Simulation summary

4-atom Mn nanocluster on Ru(0001) with O occupying 25% of the hcp hollows in a (2×2) superstructure, most favorable lying-down configuration / r2SCAN+rVV10 (remark: the slab's magnetism may be an artefact) / shortest Mn-Mn internuclear distance in the cluster: 2.63 Å / shortest distance to a surface O atom: 1.92 Å / cluster charge by Bader (QTAIM) partitioning: 2.28 e / net spin magnetisation of the cluster by Hirshfeld partitioning: 0.8 μ_B / E_adh, frozen free-cluster reference (positive = bound): 10.43 eV
Mn_2 on TiN(111):O, with O in all sites of the next N layer, most favorable lying-down configuration / r2SCAN+rVV10 (remark: an idealized termination) / shortest Mn-Mn internuclear distance in the cluster: 3.06 Å / shortest distance to a surface O atom: 2.05 Å / cluster charge by Bader (QTAIM) partitioning: 2.18 e / net spin magnetisation of the cluster by Hirshfeld partitioning: 10.0 μ_B / E_adh, frozen free-cluster reference (positive = bound): 5.03 eV
3-atom manganese nucleus on the surface of monolayer MoTe2, most favorable lying-down configuration / r2SCAN+rVV10 (remark: its magnetic state differs between methods) / shortest Mn-Mn internuclear distance in the cluster: 2.81 Å / shortest distance to a surface Te atom: 2.80 Å / cluster charge by Bader (QTAIM) partitioning: 0.95 e / net spin magnetisation of the cluster by Hirshfeld partitioning: 14.1 μ_B / E_adh, frozen free-cluster reference (positive = bound): 2.29 eV